[rev-vdW-DF2] reaction Ta(CH3O)5(g) + Si2H6(g) → TaSi2(s) + 5 CO(g) + 21/2 H2(g) (remark: this method missed its lab check, putting depositions too far uphill): electronic energy of reaction = 9.85 eV, free energy of reaction, ΔG_r, at 200 °C and a partial pressure of 1 bar for each gas = -0.15 eV, free energy of reaction, ΔG_r, at 300 °C and a partial pressure of 1 bar for each gas = -1.82 eV, free energy of reaction, ΔG_r, at 400 °C and a partial pressure of 1 bar for each gas = -3.51 eV
[RPBE//rev-vdW-DF2] reaction Rh(hfac)(CO)2(g) + 15/2 H2O2(g) → Rh(s) + 2 CF2O(g) + 5 CO2(g) + 7 H2O(g) + 2 HF(g), hfac: hexafluoroacetylacetonate (remark: this method missed its lab check, putting depositions too far uphill): electronic energy of reaction = -25.64 eV, free energy of reaction, ΔG_r, at 200 °C and a partial pressure of 1 bar for each gas = -30.92 eV, free energy of reaction, ΔG_r, at 300 °C and a partial pressure of 1 bar for each gas = -31.95 eV, free energy of reaction, ΔG_r, at 400 °C and a partial pressure of 1 bar for each gas = -32.97 eV
[optB88-vdW//rev-vdW-DF2] reaction Ru(CH2CHCHCH2)(CO)3(g) + 11/2 O2(g) → Ru(s) + 4 CO2(g) + 3 CO(g) + 3 H2O(g) (remark: this method missed its lab check, putting depositions too far uphill): electronic energy of reaction = -20.77 eV, free energy of reaction, ΔG_r, at 200 °C and a partial pressure of 1 bar for each gas = -23.01 eV, free energy of reaction, ΔG_r, at 300 °C and a partial pressure of 1 bar for each gas = -23.48 eV, free energy of reaction, ΔG_r, at 400 °C and a partial pressure of 1 bar for each gas = -23.94 eV
[r²SCAN+rVV10//rev-vdW-DF2] reaction 3 NiSi(s) + Si3H8(g) → 3 NiSi2(s) + 4 H2(g) (remark: not checked against measurements): electronic energy of reaction = -1.04 eV, free energy of reaction, ΔG_r, at 200 °C and a partial pressure of 1 bar for each gas = -2.51 eV, free energy of reaction, ΔG_r, at 300 °C and a partial pressure of 1 bar for each gas = -2.78 eV, free energy of reaction, ΔG_r, at 400 °C and a partial pressure of 1 bar for each gas = -3.06 eV